Simulation summary

Formula	Space group	Method	Remark	Formation energy per atom [eV atom⁻¹]	expt.
PdCoPt₃Ni₃	P4̄m2, tetragonal	revPBE	-	-0.06	-
LaBiAl₂O₆	Fm3̄m, cubic	DFT (PBEsol)	-	-2.81	-
Pb₂SnTiO₆	P4/mmm, tetragonal	DFT (PBE)	-	-1.82	-
Ti₂HfMoSi₄	Pmm2, orthorhombic	DFT-LDA	doubtful: it relaxed to a cell whose proportions differ from the given one's by over 8%	-0.46	-
Pb2HgSeTe2	I4mm	DFT (PBE)	-	-0.29	-
Mo2Se3Te	P-3m1	PBE+D3(BJ)	-	-0.56	-
TaSiC2	P63mc	SevenNet-0 (machine-learned potential)	-	-0.12	-
Zn₄Te₃S	Cm, monoclinic	DFT-LDA	-	-0.50	-
Cs₂Te	Fdd2, orthorhombic	DFT (PBEsol)	-	-0.97	Cs2Te (Pnma): formation enthalpy -361.42 kJ/mol (solution calorimetry)
Hf₂TiO₆	Immm, orthorhombic	DFT (PBE)	-	-3.20	-
MgSiAs₂	R3̄m, rhombohedral	DFT (PBEsol)	-	-0.18	-
hexagonal YAlO₃	P6₃/mmc, hexagonal	DFT (PBE)	-	-3.23	YAlO3 (perovskite, Pnma): formation enthalpy -1813.4 kJ/mol (298 K)
La2YLuO6	P3m1	MACE-MPA-0+D3(BJ) (machine-learned potential)	-	-3.69	-
In₂GaAlO₆	R3, rhombohedral	r2SCAN meta-GGA	doubtful: it includes the strain energy of another functional's geometry	-2.25	-
CoAg₂Al	R3̄m, rhombohedral	DFT (PBEsol)	-	0.21	-
B₄N₃As	Amm2, orthorhombic	LDA+SOC	doubtful: it includes the strain energy of another functional's geometry	-0.41	-